{"compound": "AlAsGaSb", "space_group": "Pmm2", "system": "substitutional C impurity at the As site (C(As)), 1 in 8", "method": "DFT (PBEsol)", "theoretical gap between filled and empty levels [eV]": 0.000}
{"compound": "Ba2CoO4", "space_group": "Pnma", "method": "DFT (PBEsol)", "remark": "not the ground state", "theoretical gap between filled and empty levels [eV]": 0.246}
{"compound": "ordered Ge0.7Si0.3", "space_group": "R3m", "system": "neutral Ge-site vacancy (V(Ge)) (site 5 of 7), 30-atom cell", "method": "DFT (PBEsol)", "theoretical gap between filled and empty levels [eV]": 0.000}
{"compound": "GeLiO5Ta", "space_group": "C2/c", "system": "substitutional Co impurity at the Li site (Co(Li)), 1 in 4", "method": "DFT (PBEsol)", "theoretical gap between filled and empty levels [eV]": 0.690}
{"compound": "aluminum monoxycarbide (Al2CO)", "space_group": "Ima2", "method": "DFT (r2SCAN)", "theoretical gap between filled and empty levels [eV]": 0.180}
{"compound": "K2PtCl4", "space_group": "P4/mmm", "system": "Sb substituting for Pt, 1 in 4", "method": "DFT-LDA", "theoretical gap between filled and empty levels [eV]": 0.445}
{"compound": "WMoS2Se2", "space_group": "P-6m2", "system": "neutral Mo vacancy, 24-atom cell", "method": "PBE+D3(BJ)", "remark": "doubtful: the moment doesn't fit the electron count, so bands are partly filled on this k-mesh", "theoretical gap between filled and empty levels [eV]": 0.000}
{"compound": "Al2NP", "space_group": "P3m1", "system": "Ga substituting for Al (3-fold site), 1 in 18", "method": "hybrid DFT (HSE06)", "theoretical gap between filled and empty levels [eV]": 0.110}